Computed values

formula, space group, case, theory, remark, substitutional energy [eV]
TaNbWP₃, P3m1, "Ta-site Pb, on 1 of 4 sublattice sites", GGA-PBEsol, doubtful: it includes the strain energy of another functional's geometry, 5.95